Ga3VO7 in #160, +2% (11-20) biaxial strain, out-of-plane dimension fixed; HSE06+BSE; electron–hole binding energy of the lowest direct excitonic state: 1.630 eV; lowest optically allowed excitonic transition energy: 3.728 eV; refractive index at λ = 589 nm from the Bethe–Salpeter equation: 2.066
LuYO4 in #8; HSE06+BSE (remark: doubtful); electron–hole binding energy of the lowest direct excitonic state: 1.730 eV; lowest optically allowed excitonic transition energy: 4.119 eV; refractive index at λ = 589 nm from the Bethe–Salpeter equation: 2.046
RbCsGaF5 in #47; HSE06+BSE; electron–hole binding energy of the lowest direct excitonic state: 2.006 eV; lowest optically allowed excitonic transition energy: 6.400 eV; refractive index at λ = 589 nm from the Bethe–Salpeter equation: 1.496
ZnTiO3 in P-1, +2% biaxial strain in the (001) plane; HSE06+BSE; electron–hole binding energy of the lowest direct excitonic state: 1.248 eV; lowest optically allowed excitonic transition energy: 4.106 eV; refractive index at λ = 589 nm from the Bethe–Salpeter equation: 2.058
Ba2GaTaO6 in #225; HSE06+BSE; electron–hole binding energy of the lowest direct excitonic state: 1.009 eV; refractive index at λ = 589 nm from the Bethe–Salpeter equation: 2.166
SrHfO3 in #167; HSE06+BSE; electron–hole binding energy of the lowest direct excitonic state: 0.612 eV; refractive index at λ = 589 nm from the Bethe–Salpeter equation: 2.062
cubic CeO2, +0.8% strain applied along the [110] axis; HSE06+BSE (remark: doubtful); electron–hole binding energy of the lowest direct excitonic state: 0.418 eV; lowest optically allowed excitonic transition energy: 3.224 eV; refractive index at λ = 589 nm from the Bethe–Salpeter equation: 2.732; vs experiment: unstrained CeO2 (Fm-3m): refractive index = 2.18 (at 550 nm)
TiSi3O8 in #81; HSE06+BSE; electron–hole binding energy of the lowest direct excitonic state: 2.689 eV; lowest optically allowed excitonic transition energy: 4.045 eV; refractive index at λ = 589 nm from the Bethe–Salpeter equation: 1.597